DFT results

formula	space group	functional	density of states within about 0.4 eV of the Fermi energy [states/eV per atom]	spin polarization near the Fermi level [%]	largest local spin magnetic moment μ_spin [μB]
Fe3Co2Pd4Ni3	Pmm2	r2SCAN	0.591	-53.96	3.386